Calculated properties

Task: estimate the PET-OMAD-S+D3(BJ) (machine-learned potential) result for a two-dimensional crystal of ZrS2Br2 [P-1] (4 layers).
Answer: cleavage energy 0.43 J/m^2

Q: What does HSE12 give for the RhPdZnGa(110) surface [P4mm] (12.9 Å film)?
A: The density of states N(E) averaged over approximately EF ± 0.2 eV is 0.216 states/eV per atom.

Task: estimate the PET-MAD-S 1.6 (machine-learned potential) result for ordered BaIn0.25Ga0.75Bi [P3m1].
Answer: c44 23.88 GPa, ω_max(Γ) of the simulation cell 150.1 1/cm, BaGaBi–BaInBi mixing energy (P3m1 endmembers as reference) 2.755 meV per atom, ν_VRH 0.295, longitudinal sound speed in the polycrystalline material 2.885 km/s and polycrystalline shear wave velocity 1.556 km/s

Q: What does LDA give for the Ag2Al(010) surface [Cm] (4.4 Å film)?
A: The density of states N(E) averaged over approximately EF ± 0.2 eV is 0.474 states/eV per atom.

Task: estimate the MS-PBEl result for a neutral As vacancy (site 2 of 4) in Ga7P3As4 [Imm2] (28-atom cell, from the pure elements) (remark: doubtful: it includes the strain energy of another functional's geometry).
Answer: formation energy 3.03 eV

Task: estimate the PET-OMAD-S (machine-learned potential) result for Y6Pb3GeSi4 [P1].
Answer: heat of formation -0.64 eV/atom

Q: What does N12 give for the BaAl2Te4(101) surface [P4/nbm] (7.8 Å film) (remark: doubtful: it includes the strain energy of another functional's geometry)?
A: The surface energy γ is 0.39 J/m^2.

Task: estimate the MS-B86bl result for Ag2Te3 [Immm] (remark: doubtful: it includes the strain energy of another functional's geometry).
Answer: heat of formation 0.01 eV/atom

Q: What does PBEsol give for a substitutional Cd impurity at the Tl site (Cd_Tl) in KTl2TaSe4 [I-42m] (12.5% Cd) (remark: doubtful)?
A: The total spin magnetic moment of the cell is 0.998 μ_B and the maximum local spin moment is 0.177 μ_B.

Task: estimate the r2SCAN result for K2PdTe2 [C2/m].
Answer: calculated largest spacing between adjacent energy levels near the Fermi level 0.661 eV and calculated HOMO-LUMO gap 0.661 eV

Q: What does r2SCAN give for the LuScO2(11-20) surface [R-3m] (8.6 Å film)?
A: The surface energy γ is 1.24 J/m^2.

Task: estimate the r2SCAN result for the V11Mo(001) surface [Immm] (6.3 Å film).
Answer: density of states N(E) averaged over approximately EF ± 0.2 eV 1.499 states/eV per atom

Q: What does HSE06 give for the Ta3O7F(010) surface [Cmmm] (10.7 Å film)?
A: The electron affinity χ is 2.73 eV.

Q: What does PBEsol give for a thin (001)-oriented layer of Mn3Co2 (about 9 Å thick ({11-21} on the underlying hexagonal axes), with Ir for the outermost Co) (remark: doubtful)?
A: The magnetic moment per atom is 0.77 μ_B/atom.

Q: What does LDA give for BaCu3O4 [Pm-3n]?
A: The density of states N(E) averaged over approximately EF ± 0.4 eV is 0.666 states/eV per atom.

Q: What does PBEsol give for a substitutional Bi impurity at the W site (Bi_W) (next to 1 C and 5 N) in NbW3CN3 [Cm] (1 in 9)?
A: The density of states N(E) averaged over approximately EF ± 0.4 eV is 0.338 states/eV per atom.